Calculated properties

We ran HSE on tetragonal Ge1 Te1 Ti1 (P4/nmm, tetragonal) and found that its formation energy is -0.6 eV per atom.
When Mg2Be2SSe3 (P3m1) is calculated with PET-OMAD-S (machine-learned potential), the formation energy is -1.0 eV per atom.
We ran GGA-PBEsol on monoclinic Ca2 N2 Se1 (C2/c, monoclinic) and found that its formation energy is -1.1 eV per atom.
When PdPbF6 (R-3) is calculated with RPA@r²SCAN, the formation energy is -1.7 eV per atom.
When orthorhombic Ba1 O4 Pb1 Sn1 (Cmcm, orthorhombic) is calculated with GGA-PBEsol, the formation energy is -1.9 eV per atom.
We ran AM05 on Cd2AsI (I-42d) and found that its formation energy is -0.3 eV per atom.
We ran r²SCAN on cubic Ca1 Li2 Si1 (F-43m, cubic) and found that its formation energy is -0.3 eV per atom.
We ran r²SCAN on trigonal Bi4 In6 P1 Sb1 (P3m1, trigonal) and found that its formation energy is -0.1 eV per atom.
When tetragonal Ag1 Ba2 O4 (I4/mmm, tetragonal) is calculated with GGA-PBEsol, the formation energy is -1.7 eV per atom.
When AlIn3AsSb3 (Pmm2) is calculated with GGA-PBEsol, the formation energy is -0.1 eV per atom.
We ran TPSS on GeSi9 (R3m) (remark: doubtful: it includes the strain energy of another functional's geometry) and found that its formation energy is 0.0 eV per atom.
When tetragonal Al2 K1 Li1 Si2 (P4mm, tetragonal) is calculated with r²SCAN, the formation energy is -0.1 eV per atom.
When rhombohedral B1 Cd2 Cl2 O3 Rb1 (R32, rhombohedral) is calculated with r²SCAN, the formation energy is -1.9 eV per atom.
We ran HSE on monoclinic In1 Na1 Se3 Zr1 (P21/m, monoclinic) and found that its formation energy is -1.2 eV per atom.
We ran PET-OMAD-S (machine-learned potential) on LaPd2Sb (R-3m) and found that its formation energy is -0.9 eV per atom.
We ran SCAN on monoclinic B1 Ba1 Bi1 S4 (C2/m, monoclinic) (remark: doubtful: it includes the strain energy of another functional's geometry) and found that its formation energy is -1.1 eV per atom.